First-principles data

Task: estimate the RPBE result for Pd diffusion in bulk hcp Ru (remark: the same calculation in r2SCAN missed its lab check).
Answer: Em of the Pd–vacancy complex on Ru sites 2.19 eV